Calculated properties

sphalerite ZnSe, Bi substitutional on Se (BiSe) by r2SCAN with HSE06 band edges (remark: a charge may not be stable; this method missed its lab check) => q_max (stable charge states) 2 e
the product complex of the gas-phase silylation Ni(Me-amd)2 + SiH4 → Ni(Me-amd)(SiH3) + HMe-amd, singlet; HMe-amd: N,N'-dimethylacetamidine, Me-amd: N,N'-dimethylacetamidinate by PBE0-D3(BJ)//ωB97X-D3(BJ) (remark: not checked against measurements) => enthalpy at 298 K with respect to the infinitely separated reactants -48.9 kJ/mol
ZrF4 at Al-terminated ZrAl3(110) (D0₂₃ phase) by detailed balance with unit sticking on optB88-vdW//rev-vdW-DF2 (remark: the same calculation in rev-vdW-DF2 missed its lab check on binding energies) => log10(kd/s⁻¹) for desorption at 200 °C -5.7, log10(kd/s⁻¹) for desorption at 300 °C -1.7, log10(kd/s⁻¹) for desorption at 400 °C 1.1
polar orthorhombic (Pca21) HfO2 with Nd on 6.25% of the cation sites and compensating vacancies on 1.56% of the O sites, (111) film, +2% biaxial strain, Hf30Nd2O63 SQS cell, homogeneous polarization switching via the tetragonal phase by r2SCAN (remark: the same calculation in r2SCAN+rVV10 missed its lab check; the tetragonal structure is no minimum here, so the path may pass by others; real films switch at far lower fields) => intrinsic coercive field for forward switching, from the steepest slope of the energy path 15.8 MV/cm, intrinsic coercive field from the maximum slope of the switching path, backward 7.8 MV/cm
the reaction Ni(Me-amd)2* + H* → Ni(Me-amd)* + HMe-amd* on Ni(111), HMe-amd: N,N'-dimethylacetamidine, Me-amd: N,N'-dimethylacetamidinate by harmonic transition-state theory on optB88-vdW//rev-vdW-DF2 (remark: the same calculation in rev-vdW-DF2 missed its lab check on barriers; the saddle is only one stage's, and another may be higher; DFT didn't follow the whole path) => log10 k_fwd (s⁻¹ per site, unit coverages) at 200 °C 0.0, log10 k_fwd (s⁻¹ per site, unit coverages) at 300 °C 2.7, log10 k_fwd (s⁻¹ per site, unit coverages) at 400 °C 4.7, log₁₀(k_−1/s⁻¹), reverse step, per site with θ = 1 for each reacting adsorbate, T = 300 °C 6.0
single Ni interstitial in densified amorphous SiO2, defect charge +1, EF at mid-gap, mean over cells (lowest-energy site in each) by PBEsol on r2SCAN geometries (remark: not checked against measurements; the glass is a bond-switching model) => incorporation energy with respect to bulk Ni 2.90 eV, solution energy relative to an isolated Ni atom -2.56 eV
amorphous In-Ga-Zn oxide (In:Ga:Zn = 2:3:1), O atom (bonded to 1 In, 1 Ga and 1 Zn; 2.79 Å from the defect) at an O vacancy holding two H (charge 0; as two H on metals; the missing O was bonded to 1 In and 2 Ga; nearest metals Ga at 2.0 Å, In at 2.1 Å, Ga at 2.5 Å, In at 3.0 Å and Ga at 3.4 Å) by LAK on r2SCAN geometries (remark: such values missed their lab check; a learned potential made the glass) => ¹⁷O quadrupole coupling C_Q (eQV_zz/h) 4.63 MHz
a-GaZnO (Ga:Zn = 2:1), O atom (bonded to 3 Ga; 2.97 Å from the defect) at interstitial H (charge +1; as a hydroxyl; nearest metals Ga at 2.4 Å, Zn at 2.4 Å, Ga at 2.6 Å, Ga at 3.1 Å and Ga at 3.3 Å) by r2SCAN (remark: not checked against measurements; a learned potential made the glass; without the cell's charged background, about 0.2 eV higher per unit of positive charge; with the core hole its sign may differ) => initial-state ΔBE(O 1s) vs. the O mean in the defect-free film 0.74 eV, O 1s binding energy shift without final-state effects, relative to the same atom in the absence of the defect 0.28 eV
clean ZrN(100), ordered monolayer of the carboxylic acid C5H10O2 (R-COOH → RCOO* + ½ H2, R = butyl), molecules packed at 3.18 per nm², 1 to a cell by BEEF-vdW on rev-vdW-DF2 geometries (remark: not checked against measurements) => reaction energy per molecule relative to the uncoated surface and gas-phase molecules (negative = favorable) -2.97 eV, Φ_bare 2.70 eV
beta-Ga2O3, Sn-C pair (SnGa–CO), charge 0, spin 1/2, on the Ga site with 6 O at a mean 2.00 Å and the O site with 3 Ga at a mean 1.87 Å, about Cs symmetry, nucleus: Sn with 1 C at 2.01 Å and 5 O at 2.05 to 2.18 Å, part of the defect, 2.01 Å from the atom with the most spin by PBEsol on HSE06 geometries (remark: this charge is never the stable one; the isotropic part lacks core polarization) => isotropic component of the tin-119 hyperfine tensor 650 MHz, anisotropic part (A∥ − a)/2 of the ¹¹⁹Sn hyperfine interaction -20.6 MHz
Ta4N5 (space group No. 87), migration of the Fe interstitial by r2SCAN => QTAIM (Bader) net atomic charge of Fe at the saddle point 0.83 e, magnetic moment of Fe at the transition state 2.55 μ_B, relaxation volume ΔV_rel at the transition state 13.3 Å^3, shortest Fe-N interatomic distance at the saddle point 1.97 Å, shortest Fe-Ta interatomic distance at the saddle point 2.50 Å
TiO2 in the rutile structure with Sc on 1 of the Ti sites and Cl on 1 of the O sites in 16 formula units, single-domain Cm phase, lowest-energy configuration sampled, clamped at its stress-free lattice, 0 K, parent rutile axes ordered a ≤ b by LDA (remark: the same calculation in r2SCAN+rVV10 missed its lab check; the rutile cell can't hold a distortion that may lower it; the cell is polar, so this may be a frozen ferroelectric's response; undoped rutile TiO2 comes out much too soft) => minimum principal static relative permittivity 38.1, intermediate principal static relative permittivity 165, largest eigenvalue of the static dielectric tensor 166
H interstitial close to the Si(001)/Al2O3 interface, 3.7 Å into Si, measured from interface 1, the upper (001) Si face in contact with Al2O3, 2 Si bonds (q = +1), 1 Si bonds (q = -1) by r2SCAN (remark: one site in one model; shallow levels aren't counted; its depth differs with its charge) => most stable defect charge state with the Fermi energy at the top of the silicon valence band 1 e, most stable charge state for a Fermi level at the Si conduction-band edge -1 e
reaction Al(CH3CH(CH2)CH3)2(iPr-amd)* → Al(CH3CH(CH2)CH3)(iPr-amd)* + CH3CH(CH2)CH3* on Al-terminated NiAl(100), iPr-amd: N,N'-diisopropylacetamidinate by harmonic transition-state theory on RPBE//rev-vdW-DF2 (remark: the reactant is unbound in this method, so this means little) => log10 of the forward rate coefficient in s⁻¹ at 200 °C 8.3, log10 of the forward rate coefficient in s⁻¹ at 300 °C 9.1, log10 of the forward rate coefficient in s⁻¹ at 400 °C 9.7
m-HfO2, Zr-Ti pair (ZrHf–TiHf), charge -2, spin 1, about C1 symmetry, nucleus: O with 1 Zr at 1.96 Å, 1 Hf at 2.05 Å and 1 Ti at 2.14 Å, 2.14 Å from the atom with the most spin by HSE06 => p-projected spin magnetization within the atom's PAW sphere -0.004 electrons
TiSi (space group No. 62), Ar at a vacancy trap on the Si sublattice by PBEsol on rescaled r2SCAN geometries (remark: not checked against measurements; the small cell strains the interstitial, raising its energy) => log10 of the vacancy concentration per host atom required to trap 50% of the Ar at 100 °C -78.7, log10 of the vacancy concentration per host atom required to trap 50% of the Ar at 400 °C -43.9, log10 of the vacancy concentration per host atom required to trap 50% of the Ar at 800 °C -27.8
hexagonal La2O3, O-Zr pair (O_i–Zr_La), charge-state-specific ground-state geometry by HSE06 (remark: the supercell may bias an open shell's anisotropy; not checked against measurements) => strain derivative of the defect formation energy, dE_f/dε, for biaxial tension in the (001) plane, q = +2, EF at the VBM 40 meV/%, minimum ∂E_form/∂ε over orientations, uniaxial tension along [100] with lateral relaxation, charge state +2, Fermi level at Ev -37 meV/%, maximum strain derivative of the defect formation energy over orientations, uniaxial tension along [100], charge state +2, Fermi level at the VBM 61 meV/%
amorphous SiO2 with 4.1 OH/nm², band of the symmetric Si-O stretch of O bonded to two Si (mixed with the skeletal bend at Si bonded to C, Cl and two O; the higher in wavenumber of 2 such; 3 modes per cell) at the reacting site after the step O-H* + O-Si(nPr)Cl2* → (O)2Si(nPr)Cl* + HCl (earlier: Si(nPr)Cl3 binds at O-H and loses Cl as HCl), computational cell 1.5 nm² in area by PBEsol (remark: such values missed their lab check in r2SCAN+rVV10; one small patch, and a learned potential made the glass; the product may have lower forms; less sure, as it couples to atoms that were held) => harmonic freq. (intensity-weighted avg.) 776 cm^-1
ZB GaAs, B interstitial defect (B_i), charge -1, defect conc. 1E20 cm-3, w/o free-carrier scattering by HSE06 (partly with r2SCAN force constants) + T-matrix and Boltzmann transport (remark: the same calculation in r2SCAN missed its lab check on dopants that give free carriers; the defect's scattering is probably a little low; from a small supercell, whose images affect the defect strongly) => relative decrease in lattice thermal conductivity κL at 300 K 64 %, additional thermal resistivity at 300 K 39 m K/kW
VSi2 (space group P6222), free-standing 1.48 nm thick (0001) film, 7 atomic layers by r2SCAN (remark: magnetic here, unlike the bulk, perhaps spuriously) => relaxed interlayer spacing d_1,2 (layers numbered from the top) 2.125 Å, relaxed interlayer spacing d_2,3 (layers numbered from the top) 2.113 Å, relaxed interlayer spacing d_3,4 (layers numbered from the top) 2.112 Å
a-InGaO (In:Ga = 1:2), O atom (bonded to 1 In and 3 Ga; to 1 In and 2 Ga without the defect; 2.99 Å from the defect) at an O vacancy holding two H (charge 0; as two H on metals; the missing O was bonded to 3 Ga; nearest metals Ga at 1.9 Å, Ga at 2.3 Å, Ga at 2.4 Å, Ga at 2.9 Å and Ga at 3.0 Å) by HSE06 on r2SCAN geometries (remark: such values missed their lab check; a learned potential made the glass) => ¹⁷O quadrupole coupling C_Q (eQV_zz/h) 3.56 MHz
HfSiO4 (space group I41/amd), Ti on Hf's site next to a vacancy of Hf, charge 0 by r2SCAN => Bader effective charge of an individual O atom at a distance of 3.1 Å from the defect center -0.85 e, mean Bader charge on 2 O atoms at 3.4 Å from the defect centre -1.45 e, Bader effective charge of an individual O atom at a distance of 3.7 Å from the defect center -1.45 e, Bader effective charge of an individual Si atom at a distance of 3.8 Å from the defect center 3.18 e, Bader effective charge of an individual O atom at a distance of 3.8 Å from the defect center -1.44 e, Bader effective charge of an individual O atom at a distance of 4.0 Å from the defect center -1.43 e
TiAlN2 (space group No. 141), Nb substitutional on Ti (NbTi), alloy with ordered site occupancies by r2SCAN (remark: not checked against measurements) => defect formation energy of dissolved Nb, chemical potentials fixed by bulk Nb and bulk Ti 1.79 eV
gaseous InEt3, name: triethylindium by binary-encounter-Bethe (BEB) theory on G0W0 levels//ωB97X-D3(BJ) (remark: not checked against measurements) => total electron-impact ionization cross section at 70 eV 23.7 Å², total electron-impact ionization cross section at 100 eV 22.9 Å², total electron-impact ionization cross section at 200 eV 18.1 Å², total electron-impact ionization cross section at 500 eV 10.7 Å², total electron-impact ionization cross section at 1000 eV 6.50 Å²